First-principles data

The C–Sb complex (C_Si–Sb_Si) in c-elemental silicon (charge 0, spin 1/2, about C3v symmetry, nucleus: C with 3 Si at 1.94 Å and 1 Sb at 2.58 Å, part of the defect and with the most spin) was studied in r2SCAN on HSE06 geometries, where its Voronoi spin population of the atom equals 0.297 electrons.